Simulation summary

According to Kwant, on bands from HSE06 with spin-orbit coupling, Cu3Mg2SbO6 (R-3c) has a zero-bias tunneling resistance of 4.4 log₁₀ of Ω cm² and a tunnelling current at a reverse bias of 0.3 V of -2.2 log₁₀ of A/cm².
According to Kwant, on bands from HSE06 with spin-orbit coupling, sodium barium phosphide (Na4Ba3P4) (Immm) (remark: or more, for an indirect gap, without phonons) has a zero-bias tunneling resistance of 5 log₁₀ of Ω cm².
According to Kwant, on bands from HSE06 with spin-orbit coupling, layered hexagonal MgMoN2 (remark: or more, for an indirect gap, without phonons) has a zero-bias tunneling resistance of 5 log₁₀ of Ω cm².
According to Kwant, on bands from HSE06 with spin-orbit coupling, H1 Sb1 Sr2 (P4/nmm) (remark: or more, for an indirect gap, without phonons) has a zero-bias tunneling resistance of 5 log₁₀ of Ω cm².
According to Kwant, on bands from HSE06 with spin-orbit coupling, hexagonal GaTe (donors: 10, acceptors: 10, bias: 0.8) (remark: or more, for an indirect gap, without phonons) has a zero-bias tunneling resistance of 5 log₁₀ of Ω cm².